Simulation summary

PBEsol+D3(BJ) predicts that orthorhombic CsCNS (Pnma) (+1.2% shear strain between [010] and [001]) (remark: doubtful) has a directional harmonic mean hole mass ⟨1/mh*⟩⁻¹ of 2.761 m_e.